DFT results

Within rev-vdW-DF2, the band of the Hf-O stretch of OH bonded to Hf (mixed with the bend of OH bonded to Hf and Si; the 2nd highest in wavenumber of 3 such; one mode per cell) at the reacting site after the step O-Hf(C5H5)(OH)2* + H2O → O-Hf(OH)3* + CpH (earlier: HfCp(NMe2)3 binds at O-H and loses NMe2 as HNMe2, then H2O replaces the grafted group's NMe2 with OH, releasing HNMe2 (twice)) on hydroxylated α-cristobalite SiO2(101) (single silanols, 4.9 OH/nm²) (1.6 nm² per periodic cell) (remark: such values missed their lab check in r2SCAN+rVV10; the product may have lower forms; less sure, as it couples to atoms that were held) is found to have a ν̃_harm of 607 cm-1.